Calculated properties

* Ba2Ag2S2Se (C2/m), (001) surface, 11.9 Å film: HLE16 conduction band minimum below the vacuum level 2.86 eV
* FeOCl-type ZrNCl, 2D slab, 2 layers: rVV10 conduction band minimum below the vacuum level 4.73 eV
* Hf2PtSe4Te2 (No. 8), 2D slab, 2 layers: DFT-LDA (remark: doubtful) conduction band minimum below the vacuum level 4.81 eV
* SrScIn (No. 129), (100) surface plane, 4.9 Å film: HSE06 hybrid DFT conduction band minimum below the vacuum level 2.35 eV
* ZrSn4S10 (No. 12), 2D slab, 2 layers: r2SCAN+D3(BJ) conduction band minimum below the vacuum level 5.68 eV
* Ba2SeTe (No. 59), (010) surface plane, 6.8 Å film: GGA-PBEsol conduction band minimum below the vacuum level 2.46 eV
* RbKBrI (No. 123), (110) surface plane, 6.9 Å film: GGA-PBEsol conduction band minimum below the vacuum level 1.68 eV
* Cd4HgSe2Te3 (No. 160), (010) surface plane, 4.5 Å film: PBEsol+D3(BJ) conduction band minimum below the vacuum level 3.48 eV